DFT results

## cubic Na3GeTaSi3O12 (Ia-3), element: Si
r2SCAN-L results
mean σ_iso(²⁹Si): 408 ppm
spread of ²⁹Si σ_iso over crystallographic sites: 0 ppm